First-principles data

PdSc2Si2 in #12 (uniaxial [001] strain of +2.4%, laterally clamped) was studied in DFT-HSE06 (remark: doubtful: the average over energy may be far from the value at the Fermi level itself, and can even change the other way), where its N(E) within ~0.2 eV of E_F equals 0.559 states/eV per atom. Within DFT-r2SCAN, Cr7V in #139 is found to have a N(E) within ~0.2 eV of E_F of 0.537 states/eV per atom. Al4NiPtRu2 in #99 was studied in DFT (LDA), where its N(E) within ~0.2 eV of E_F equals 0.400 states/eV per atom. Within HSE06+D3(BJ), TiSe2 in #186 (-1% biaxial strain parallel to (0001)) is found to have a N(E) within ~0.2 eV of E_F of 0.161 states/eV per atom.